Simulation summary

compound & system & theory & remark & Al 2p3/2 binding energy shift relative to the substrate peak [eV] \\
\hline
bare α-Al$_{2}$O$_{3}$ (0001) substrate & surface Al atom (bonded to 3 O, and to F of the adsorbate; 0.6 Å above the adsorbate-free surface's top heavy atom) beside intact adsorbed WF6, 0.73 nm⁻² coverage & PBEsol ΔSCF on r²SCAN+rVV10 geometries & its lab check passed, but had no case like this; partly dissociated, with a bond stretched by over 18%; at best metastable, as a reacted form is lower; a bond of the surface opens & 0.81 \\